Calculated properties

compound & space group & system & method & remark & surface energy γ [J m-2] \\
\hline
Zn$_{6}$SeTe$_{5}$(100) surface & C2 & 6.4 Å film & PW91 & doubtful: it includes the strain energy of another functional's geometry & 0.33 \\
elemental ruthenium(110) surface & Fm$\bar{3}$m & 13.2 Å film & EAM (force field) & - & 2.90 \\
L12 Co$_{3}$Al(111) surface & - & 8.1 Å film & EAM (force field) & - & 1.63 \\
La$_{4}$S$_{5}$O(010) surface & Cm & 8.6 Å film & PBE+D3(BJ) & doubtful: it includes the strain energy of another functional's geometry & 0.85 \\